- Ge3Si2C in #119: BEEF-vdW (remark: without LO-TO splitting) highest phonon wavenumber at q = 0 (without LO–TO splitting) 526 1/cm
- ScTaO4 in #15: PET-OMat-S+D3(BJ) (machine-learned potential) (remark: without LO-TO splitting) highest phonon wavenumber at q = 0 (without LO–TO splitting) 805 1/cm